Calculated properties

## C8H8AgN3O3 (space group P-1)
r²SCAN+rVV10 shifted to the HSE06 gap results
refractive index at 589 nm (at 3° from a): 1.60
refractive index at 589 nm (at 25° from c): 1.94
refractive index at 589 nm (at 36° from b): 2.04

## Na3BS3 (space group C2/c)
r²SCAN shifted to the HSE06 gap results
refractive index at 589 nm (perpendicular to the ab plane): 1.84
refractive index at 589 nm (along b): 2.04
refractive index at 589 nm (along a): 2.06

## RbNa2NpI6 (space group R3)
r²SCAN+rVV10 shifted to the HSE06 gap results
refractive index at 589 nm (across c): 1.84
refractive index at 589 nm (along c): 1.86

## Sr3ThS7 (space group Imm2)
r²SCAN+rVV10 shifted to the HSE06 gap results
refractive index at 589 nm (along a): 2.38
refractive index at 589 nm (along b): 2.39
refractive index at 589 nm (along c): 2.29

## Te2Se (space group Pnnm)
r²SCAN+rVV10 shifted to the HSE06 gap results
refractive index at 589 nm (along a): 4.63
refractive index at 589 nm (along b): 4.26
refractive index at 589 nm (along c): 3.49

## Ag2MgSnS4 (space group I-4)
r²SCAN shifted to the HSE06 gap results
refractive index at 589 nm (across c): 2.68
refractive index at 589 nm (along c): 2.63

## Rb2TlBi (space group P2_1/m)
r²SCAN+rVV10 shifted to the HSE06 gap results
refractive index at 589 nm (at 41° from c): 1.76
refractive index at 589 nm (at 21° from a): 3.34
refractive index at 589 nm (along b): 3.93

## PmBr2Cl (space group Cmcm)
r²SCAN+rVV10 shifted to the HSE06 gap results
refractive index at 589 nm (along a): 2.09
refractive index at 589 nm (along b): 1.98
refractive index at 589 nm (along c): 2.10

## Na2DyHoTe4 (space group P2/m)
r²SCAN+rVV10 shifted to the HSE06 gap results
refractive index at 589 nm (perpendicular to the ab plane): 2.74
refractive index at 589 nm (along b): 3.06
refractive index at 589 nm (along a): 3.06

## CaCuScTe2Se (space group Cmcm)
r²SCAN shifted to the HSE06 gap results
refractive index at 589 nm (along a): 3.55
refractive index at 589 nm (along b): 3.58
refractive index at 589 nm (along c): 3.68

## Rb2Cu2HgCl6 (space group C2/m)
r²SCAN+rVV10 shifted to the HSE06 gap results
refractive index at 589 nm (along b): 2.26
refractive index at 589 nm (at 16° from c): 2.27
refractive index at 589 nm (at 14° from a): 2.42

## La2(SeO3)3 (space group Pnma)
r²SCAN shifted to the HSE06 gap results
refractive index at 589 nm (along a): 1.97
refractive index at 589 nm (along b): 1.90
refractive index at 589 nm (along c): 1.93